DFT results

| compound | case | functional | maximum eigenvalue of the atom's 3×3 on-site Hessian block (all other atoms frozen) [eV/Å²] | second-largest eigenvalue of the single-atom Hessian (all other atoms frozen) [eV/Å²] | minimum principal value of the onsite force-constant tensor Φii (all other atoms clamped) [eV/Å²] |
|---|---|---|---|---|---|
| diamond-cubic Ge | nearest-neighbor Si_{Ge}–H_{i} pair, at the measured lattice, charge +1, C3v symmetry, atom: the defect's Si, with 1 H and 3 Ge as neighbours | r²SCAN | 13.7 | 13.6 | 13.4 |